First-principles data

Task: estimate the r²SCAN result for RbNa(O2)2 (space group P-1).
Answer: depth of the other spin channel's band edge below the valence band maximum 0.49 eV and absolute difference between majority- and minority-spin CBM energies 3.84 eV

Q: What does r²SCAN give for Mg3Ru5P4 (space group Pm)?
A: The 11 component of the elastic stiffness tensor in Voigt notation is 249 GPa, the 12 component of the elastic stiffness tensor in Voigt notation is 107 GPa, the 13 component of the elastic stiffness tensor in Voigt notation is 111 GPa, the 22 component of the elastic stiffness tensor in Voigt notation is 262 GPa, the 23 component of the elastic stiffness tensor in Voigt notation is 155 GPa and the 33 component of the elastic stiffness tensor in Voigt notation is 328 GPa.

Q: What does r²SCAN give for Ca2Pd3AuIn2 (space group P3m1)?
A: The unscreened free-electron (Drude) plasma energy is 5.58 eV, the lowest unscreened intraband plasma energy over electric-field directions is 4.29 eV, the lowest bulk plasmon energy is 10.56 eV, the localised surface plasmon Q factor (−ε1/ε2) for 633 nm light is 1.0, the opaque-surface solar absorptance α_sol is 30 % and the daylight transmission at 10 nm thickness is 46 %.

Task: estimate the r²SCAN+U result for Ba2CoRuO6 (space group C2/m).
Answer: number of 2p electrons per oxygen atom in filled states 5.1 and centroid of the occupied O 2p PDOS (E_VBM = 0) -2.96 eV

Task: estimate the HSE result for BaLa2MnS5 (space group I4/mcm).
Answer: calculated band-gap energy 2.26 eV

Task: estimate the r²SCAN+U result for EuUO3 (space group Pnma).
Answer: spacing between the uppermost valence band and the next one of like spin 0.00 eV

Task: estimate the r²SCAN result for Mg23Ga6 (space group Fm-3m).
Answer: number of 4s electrons per gallium atom in filled states 1.7, centroid of the occupied Ga 4s PDOS (EF = 0) -6.63 eV, number of 4p electrons per gallium atom in filled states 3.9 and centroid of the occupied Ga 4p PDOS (EF = 0) -2.54 eV

Q: What does r²SCAN give for Sc4SnGeN (space group Cmcm)?
A: The mean atomic volume is 19.4 Å³/atom.